{"formula": "amorphous InGaZnO4 with a low mass density of 4.75 g cm⁻³", "case": "O atom (neighbours Zn at 2.03 Å (which has 5 O), In at 2.04 Å (4 O), In at 2.13 Å (5 O); 2.52 Å from the defect) at an O vacancy (charge +2; the missing O was bonded to 3 In; nearest metals In at 2.2 Å, In at 2.3 Å, In at 2.6 Å, Ga at 3.3 Å and Zn at 3.7 Å)", "xc": "r²SCAN", "remark": "such values missed their lab check; a learned potential made the glass; includes a lasting rearrangement of the glass", "¹⁷O NMR quadrupolar coupling parameter C_Q [MHz]": 6.51, "electric-field-gradient (EFG) asymmetry η": 0.39}
{"formula": "amorphous In-Ga-Zn oxide (In:Ga:Zn = 5:1:6)", "case": "O atom (of a hydroxyl; neighbours Zn at 2.05 Å (which has 4 O), Zn at 2.06 Å (5 O), In at 2.18 Å (6 O); H at 0.999 Å; 1.0 Å from the defect) at interstitial H (charge -1; as a hydroxyl; nearest metals Zn at 2.4 Å, Zn at 2.5 Å, Zn at 2.5 Å, Ga at 2.7 Å and In at 2.8 Å)", "xc": "r²SCAN", "remark": "such values missed their lab check; a learned potential made the glass; it may ionize in a larger cell; metals trap two of the electrons, and in HSE06 such forms are almost never as stable as charge +1; includes a lasting rearrangement of the glass", "¹⁷O NMR quadrupolar coupling parameter C_Q [MHz]": 3.84, "electric-field-gradient (EFG) asymmetry η": 0.69}
{"formula": "amorphous InGaO_x (In/Ga = 1/5)", "case": "O atom (bonded to 1 In and 2 Ga; 2.93 Å from the defect) at interstitial H (charge -1; as a hydroxyl; nearest metals Ga at 2.5 Å, In at 2.5 Å, Ga at 2.5 Å, Ga at 2.8 Å and In at 2.9 Å)", "xc": "LAK on r2SCAN geometries", "remark": "such values missed their lab check; a learned potential made the glass; metals trap two of the electrons, and in HSE06 such forms are almost never as stable as charge +1", "¹⁷O NMR quadrupolar coupling parameter C_Q [MHz]": 5.26}
{"formula": "amorphous In-Ga-Zn oxide (In:Ga:Zn = 4:2:3)", "case": "O atom (bonded to 3 In and 1 Zn; to 2 In and 1 Zn without the defect; 3.26 Å from the defect) at interstitial H (charge -1; as a hydroxyl; nearest metals Zn at 2.3 Å, Ga at 2.3 Å, Zn at 2.6 Å, Zn at 2.7 Å and In at 2.7 Å)", "xc": "r²SCAN", "remark": "such values missed their lab check; a learned potential made the glass; metals trap two of the electrons, and in HSE06 such forms are almost never as stable as charge +1; the sign means little, as η is near 1", "¹⁷O NMR quadrupolar coupling parameter C_Q [MHz]": -3.18, "electric-field-gradient (EFG) asymmetry η": 0.91}
{"formula": "amorphous phase of In-Ga-Zn-O with 4:1:1 cation stoichiometry", "case": "O atom (bonded to 3 In and 1 Zn; 3.33 Å from the defect) at an O vacancy (charge 0; the missing O was bonded to 4 In; nearest metals In at 1.7 Å, In at 1.9 Å, In at 2.4 Å, In at 2.7 Å and In at 3.5 Å)", "xc": "LAK on r2SCAN geometries", "remark": "such values missed their lab check; a learned potential made the glass; the sign means little, as η is near 1", "¹⁷O NMR quadrupolar coupling parameter C_Q [MHz]": -1.25}
{"formula": "amorphous In-Ga-Zn oxide (In:Ga:Zn = 1:2:1)", "case": "O atom (bonded to 2 Ga and 1 Zn; 2.87 Å from the defect) at interstitial H (charge -1; as a hydroxyl; nearest metals Zn at 2.5 Å, Zn at 2.5 Å, Zn at 2.5 Å, Ga at 3.2 Å and Ga at 3.2 Å)", "xc": "r²SCAN", "remark": "such values missed their lab check; a learned potential made the glass; metals trap two of the electrons, and in HSE06 such forms are almost never as stable as charge +1; includes a lasting rearrangement of the glass", "¹⁷O NMR quadrupolar coupling parameter C_Q [MHz]": 5.01, "electric-field-gradient (EFG) asymmetry η": 0.51}
{"formula": "amorphous In-Ga-Zn oxide (In:Ga:Zn = 2:1:3)", "case": "O atom (bonded to 2 In and 1 Ga; 3.93 Å from the defect) at interstitial H (charge -1; as a hydroxyl; nearest metals In at 2.5 Å, Zn at 2.7 Å, In at 2.8 Å, In at 2.8 Å and In at 3.1 Å)", "xc": "HSE06 on r2SCAN geometries", "remark": "such values missed their lab check; a learned potential made the glass; it may ionize in a larger cell; metals trap two of the electrons, and in HSE06 such forms are almost never as stable as charge +1; includes a lasting rearrangement of the glass", "¹⁷O NMR quadrupolar coupling parameter C_Q [MHz]": 5.72}
{"formula": "amorphous phase of In-Ga-Zn-O with 2:1:1 cation stoichiometry", "case": "O atom (bonded to 2 In and 2 Zn at 1.97 to 2.32 Å), no defects, quench #3", "xc": "LAK on r2SCAN geometries", "remark": "such values missed their lab check; a learned potential made the glass", "¹⁷O NMR quadrupolar coupling parameter C_Q [MHz]": 1.17}
{"formula": "amorphous InGaO_x (In/Ga = 1/1)", "case": "O atom (bonded to 3 Ga; 2.74 Å from the defect) at an O vacancy (charge 0; the missing O was bonded to 1 In and 2 Ga; nearest metals Ga at 1.6 Å, In at 1.6 Å, Ga at 2.7 Å, Ga at 3.0 Å and In at 3.2 Å)", "xc": "LAK on r2SCAN geometries", "remark": "such values missed their lab check; a learned potential made the glass", "¹⁷O NMR quadrupolar coupling parameter C_Q [MHz]": 5.72}
{"formula": "amorphous phase of In-Ga-Zn-O with 1:4:1 cation stoichiometry", "case": "O atom (bonded to 3 Ga; 3.87 Å from the defect) at interstitial H (charge -1; as H on metal; nearest metals Ga at 1.6 Å, Ga at 1.7 Å, Ga at 2.9 Å, Ga at 3.1 Å and Ga at 3.2 Å)", "xc": "HSE06 on r2SCAN geometries", "remark": "such values missed their lab check; a learned potential made the glass; usually not the lowest form at this charge", "¹⁷O NMR quadrupolar coupling parameter C_Q [MHz]": 4.69}
{"formula": "amorphous phase of In-Ga-Zn-O with 1:3:6 cation stoichiometry", "case": "O atom (bonded to 1 In, 1 Ga and 2 Zn; 3.95 Å from the defect) at interstitial H (charge -1; as a hydroxyl; nearest metals Ga at 2.3 Å, Zn at 2.4 Å, Zn at 2.5 Å, Zn at 2.6 Å and Zn at 2.6 Å)", "xc": "r²SCAN", "remark": "such values missed their lab check; a learned potential made the glass; metals trap two of the electrons, and in HSE06 such forms are almost never as stable as charge +1; includes a lasting rearrangement of the glass", "¹⁷O NMR quadrupolar coupling parameter C_Q [MHz]": -2.64, "electric-field-gradient (EFG) asymmetry η": 0.87}
{"formula": "amorphous InZnO_x (In/Zn = 1/3)", "case": "O atom (bonded to 4 Zn; 3.07 Å from the defect) at an O vacancy (charge 0; the missing O was bonded to 2 In and 1 Zn; nearest metals Zn at 1.6 Å, In at 1.9 Å, In at 2.3 Å, Zn at 2.7 Å and Zn at 3.1 Å)", "xc": "r²SCAN", "remark": "such values missed their lab check; a learned potential made the glass; it may ionize in a larger cell", "¹⁷O NMR quadrupolar coupling parameter C_Q [MHz]": 2.72, "electric-field-gradient (EFG) asymmetry η": 0.39}
{"formula": "amorphous phase of In-Ga-Zn-O with 1:1:2 cation stoichiometry", "case": "O atom (bonded to 1 In, 1 Ga and 2 Zn; 2.56 Å from the defect) at an O vacancy holding one H (charge -1; as H on metal; the missing O was bonded to 2 In and 2 Zn; nearest metals In at 1.7 Å, Zn at 1.9 Å, Zn at 2.0 Å, Zn at 2.6 Å and Zn at 3.3 Å)", "xc": "r²SCAN", "remark": "such values missed their lab check; a learned potential made the glass; it may ionize in a larger cell; metals trap two of the electrons, and in HSE06 such forms are almost never as stable as charge +1; includes a lasting rearrangement of the glass", "¹⁷O NMR quadrupolar coupling parameter C_Q [MHz]": 2.18, "electric-field-gradient (EFG) asymmetry η": 0.27}
{"formula": "amorphous GaZnO_x (Ga/Zn = 5/1)", "case": "O atom (bonded to 4 Ga; 3.31 Å from the defect) at interstitial H (charge -1; as a hydroxyl; nearest metals Ga at 2.3 Å, Ga at 2.4 Å, Ga at 2.4 Å, Ga at 2.9 Å and Ga at 3.0 Å)", "xc": "LAK on r2SCAN geometries", "remark": "such values missed their lab check; a learned potential made the glass; metals trap two of the electrons, and in HSE06 such forms are almost never as stable as charge +1; the sign means little, as η is near 1", "¹⁷O NMR quadrupolar coupling parameter C_Q [MHz]": 2.65}
{"formula": "amorphous In-Ga-Zn oxide (In:Ga:Zn = 10:1:1)", "case": "O atom (bonded to 3 In; 3.46 Å from the defect) at an O vacancy holding one H (charge +1; as H on metal; the missing O was bonded to 3 In and 1 Zn; nearest metals In at 2.1 Å, In at 2.2 Å, Zn at 2.4 Å, In at 2.8 Å and In at 3.4 Å)", "xc": "LAK on r2SCAN geometries", "remark": "such values missed their lab check; a learned potential made the glass; the sign means little, as η is near 1", "¹⁷O NMR quadrupolar coupling parameter C_Q [MHz]": -2.29}
{"formula": "amorphous phase of In-Ga-Zn-O with 3:1:2 cation stoichiometry", "case": "O atom (bonded to 2 In and 1 Ga; 2.76 Å from the defect) at interstitial H (charge -1; as H on metal; nearest metals Zn at 1.7 Å, Zn at 1.7 Å, In at 3.0 Å, In at 3.2 Å and Ga at 3.3 Å)", "xc": "HSE06 on r2SCAN geometries", "remark": "such values missed their lab check; a learned potential made the glass; the structure isn't a minimum in HSE06; usually not the lowest form at this charge; includes a lasting rearrangement of the glass", "¹⁷O NMR quadrupolar coupling parameter C_Q [MHz]": 6.80}
{"formula": "amorphous InGaO_x (In/Ga = 1/2)", "case": "O atom (bonded to 3 Ga; 2.88 Å from the defect) at an O vacancy holding two H (charge 0; as two H on metals; the missing O was bonded to 1 In and 2 Ga; nearest metals Ga at 1.9 Å, In at 2.4 Å, In at 3.1 Å, Ga at 3.3 Å and Ga at 3.4 Å)", "xc": "HSE06 on r2SCAN geometries", "remark": "such values missed their lab check; a learned potential made the glass; includes a lasting rearrangement of the glass", "¹⁷O NMR quadrupolar coupling parameter C_Q [MHz]": 6.52}
{"formula": "amorphous phase of In-Ga-Zn-O with 2:1:2 cation stoichiometry", "case": "O atom (bonded to 3 In; 1.67 Å from the defect) at interstitial H (charge -1; as a hydroxyl; nearest metals In at 2.6 Å, Zn at 2.7 Å, In at 2.7 Å, In at 2.7 Å and In at 2.8 Å)", "xc": "HSE06 on r2SCAN geometries", "remark": "such values missed their lab check; a learned potential made the glass; it may ionize in a larger cell; metals trap two of the electrons, and in HSE06 such forms are almost never as stable as charge +1; includes a lasting rearrangement of the glass", "¹⁷O NMR quadrupolar coupling parameter C_Q [MHz]": 4.68}
{"formula": "amorphous phase of In-Ga-Zn-O with 2:2:1 cation stoichiometry", "case": "O atom (bonded to 1 In, 1 Ga and 2 Zn; 3.81 Å from the defect) at interstitial H (charge -1; as H on metal; nearest metals Ga at 1.7 Å, Zn at 1.8 Å, Zn at 2.7 Å, Ga at 3.0 Å and Ga at 3.1 Å)", "xc": "r²SCAN", "remark": "such values missed their lab check; a learned potential made the glass; usually not the lowest form at this charge", "¹⁷O NMR quadrupolar coupling parameter C_Q [MHz]": 4.56, "electric-field-gradient (EFG) asymmetry η": 0.48}
{"formula": "amorphous form of In2O3", "case": "O atom (bonded to 4 In; 3.17 Å from the defect) at interstitial H (charge +1; as a hydroxyl; nearest metals In at 2.6 Å, In at 2.8 Å, In at 2.9 Å, In at 3.2 Å and In at 3.3 Å)", "xc": "r²SCAN", "remark": "such values missed their lab check; a learned potential made the glass", "¹⁷O NMR quadrupolar coupling parameter C_Q [MHz]": 2.48, "electric-field-gradient (EFG) asymmetry η": 0.33}
{"formula": "amorphous In-Zn oxide (In:Zn = 1:1)", "case": "O atom (bonded to 4 In; 3.49 Å from the defect) at interstitial H (charge -1; as H on metal; nearest metals In at 1.8 Å, Zn at 2.3 Å, Zn at 2.6 Å, Zn at 2.7 Å and In at 3.2 Å)", "xc": "LAK on r2SCAN geometries", "remark": "such values missed their lab check; a learned potential made the glass; usually not the lowest form at this charge; the sign means little, as η is near 1", "¹⁷O NMR quadrupolar coupling parameter C_Q [MHz]": 1.00}
{"formula": "amorphous phase of In-Ga-Zn-O with 3:1:1 cation stoichiometry", "case": "O atom (bonded to 3 In and 1 Zn; 3.38 Å from the defect) at an O vacancy (charge +2; the missing O was bonded to 2 In and 2 Zn; nearest metals In at 2.2 Å, In at 2.3 Å, Zn at 2.4 Å, Zn at 2.8 Å and Zn at 3.0 Å)", "xc": "HSE06 on r2SCAN geometries", "remark": "such values missed their lab check; a learned potential made the glass", "¹⁷O NMR quadrupolar coupling parameter C_Q [MHz]": -2.17}
{"formula": "amorphous In-Ga oxide (In:Ga = 3:1)", "case": "O atom (bonded to 3 In and 1 Ga; to 3 In without the defect; 3.04 Å from the defect) at an O vacancy holding one H (charge -1; as H on metal; the missing O was bonded to 3 In and 1 Ga; nearest metals In at 2.1 Å, Ga at 2.2 Å, In at 2.5 Å, In at 2.7 Å and In at 3.7 Å)", "xc": "r²SCAN", "remark": "such values missed their lab check; a learned potential made the glass; it may ionize in a larger cell; metals trap two of the electrons, and in HSE06 such forms are almost never as stable as charge +1", "¹⁷O NMR quadrupolar coupling parameter C_Q [MHz]": -2.88, "electric-field-gradient (EFG) asymmetry η": 0.48}
{"formula": "amorphous phase of In-Ga-Zn-O with 1:3:2 cation stoichiometry", "case": "O atom (bonded to 2 Ga and 1 Zn; to 1 In, 2 Ga and 1 Zn without the defect; 3.10 Å from the defect) at interstitial H (charge -1; as a hydroxyl; nearest metals Ga at 2.4 Å, Zn at 2.5 Å, In at 3.1 Å, Ga at 3.4 Å and Zn at 3.7 Å)", "xc": "HSE06 on r2SCAN geometries", "remark": "such values missed their lab check; a learned potential made the glass; it may ionize in a larger cell; metals trap two of the electrons, and in HSE06 such forms are almost never as stable as charge +1", "¹⁷O NMR quadrupolar coupling parameter C_Q [MHz]": -5.74}